DFT results

- CsCl-type cesium hydride(110) (space group Pm-3m), film thickness 13.1 Å: vdW-DF-C09 E_surf 0.3 J m⁻²
- SrMn2F6(010) (space group C2/m), film thickness 6.1 Å: r2SCAN meta-GGA (remark: not the ground state) E_surf 0.5 J m⁻²
- CaInF6(001) (space group Fm-3m), film thickness 12.9 Å: r2SCAN meta-GGA E_surf 0.3 J m⁻²
- Ca2CdO3(001) (space group Immm), film thickness 20.0 Å: OFR2 (remark: doubtful: it includes the strain energy of another functional's geometry) E_surf 1.6 J m⁻²
- CdHg2SeTe2(100) (space group Cmc2_1), film thickness 20.2 Å: DFT-LDA (remark: doubtful: it includes the strain energy of another functional's geometry) E_surf 0.3 J m⁻²
- Co3Ag3Cu (space group R3m), (11-20) surface, 6.7 Å film: EAM (force field) E_surf 1.4 J m⁻²
- Au3Cu2(001) (space group C2/m), film thickness 4.5 Å: EAM (force field) E_surf 1.8 J m⁻² [experiment: Cu0.4Au0.6 (alloy): mean surface energy = 0.91 J/m² (1123 K)]
- CaYPd4Al2 (space group P-6m2), (11-20) surface, 6.5 Å film: HSE06 hybrid DFT (remark: doubtful: it includes the strain energy of another functional's geometry) E_surf 1.2 J m⁻²
- BeCdZnTe3(11-20) (space group P3m1), film thickness 6.4 Å: DFT (PBEsol) E_surf 0.3 J m⁻²
- Ag4Sn(110) (space group I4/m), film thickness 13.8 Å: DFT (PBEsol) E_surf 1.1 J m⁻²
- BaSr2Ca4(11-20) (space group P3m1), film thickness 4.0 Å: HSE06 hybrid DFT (remark: doubtful: it includes the strain energy of another functional's geometry) E_surf 0.4 J m⁻²
- CaSbO4(110) (space group P-1), film thickness 11.4 Å: vdW-DF-cx (remark: doubtful: it includes the strain energy of another functional's geometry) E_surf 0.9 J m⁻²
- AgIn5 (space group P4/mmm), (110) surface, 4.6 Å film: DFT (PBEsol) E_surf 0.6 J m⁻²
- Sc2Cu2Sn(110) (space group Cmmm), film thickness 11.9 Å: DFT (PBEsol) E_surf 1.6 J m⁻²
- CoAsO4(110) (space group Imma), film thickness 10.0 Å: DFT (PBEsol) E_surf 1.0 J m⁻²
- Ba2PtPd (space group P21/m), (010) surface, 9.2 Å film: SG4 E_surf 0.7 J m⁻²
- Li2CN2 (space group I4/mmm), (100) surface, 3.7 Å film: r2SCAN meta-GGA E_surf 0.4 J m⁻²
- ScSbO4(001) (space group P2_1/c), film thickness 10.5 Å: DFT-LDA (remark: doubtful: it includes the strain energy of another functional's geometry) E_surf 1.6 J m⁻²
- CsHO(100) (space group Pnma), film thickness 8.8 Å: r2SCAN+rVV10 E_surf 0.4 J m⁻²
- CaFeIrP2 (space group I-4m2), (100) surface, 7.8 Å film: DFT-LDA (remark: doubtful: it includes the strain energy of another functional's geometry) E_surf 1.9 J m⁻²
- CaHf2Ir2(100) (space group I4/mmm), film thickness 8.8 Å: HSE06 hybrid DFT (remark: doubtful: it includes the strain energy of another functional's geometry) E_surf 1.6 J m⁻²
- Sc5PtAu4(101) (space group P4/mmm), film thickness 6.6 Å: r2SCAN+SOC (remark: doubtful: it includes the strain energy of another functional's geometry) E_surf 1.5 J m⁻²
- clinopyroxene LiFeSi2O6(110) (space group C2/c), film thickness 12.6 Å: HSE06 hybrid DFT (remark: not the ground state) E_surf 0.6 J m⁻²
- TiTaMn(100) (space group I4mm), film thickness 10.6 Å: DFT (PBEsol) E_surf 2.8 J m⁻²
- In2SeS(100) (space group P2/m), film thickness 9.3 Å: PET-OMAD-S (machine-learned potential) E_surf 0.5 J m⁻²
- Nb4Mo3Cr(110) (space group P4/mmm), film thickness 11.2 Å: HSE06 hybrid DFT (remark: doubtful: it includes the strain energy of another functional's geometry) E_surf 2.8 J m⁻²
- valentinite (antimony(III) oxide), (001) facet, film thickness 10.8 Å: r2SCAN+D3(BJ) (remark: doubtful: it includes the strain energy of another functional's geometry) E_surf 1.0 J m⁻²
- NaLiZnSe2(010) (space group C2/m), film thickness 6.1 Å: r2SCAN meta-GGA E_surf 0.6 J m⁻²
- Pb2SnSeTe2(11-20) (space group P3m1), film thickness 6.7 Å: SCAN (remark: doubtful: it includes the strain energy of another functional's geometry) E_surf 0.4 J m⁻²
- Zr3Zn2O (space group P4132), (001) surface, 7.2 Å film: r2SCAN meta-GGA E_surf 1.8 J m⁻²
- Mg2IrAl3(10-10) (space group P6_3/mmc), film thickness 4.5 Å: r2SCAN meta-GGA E_surf 1.1 J m⁻²
- Sc5Ag4Zn(110) (space group P4/mmm), film thickness 9.5 Å: r2SCAN meta-GGA E_surf 1.3 J m⁻²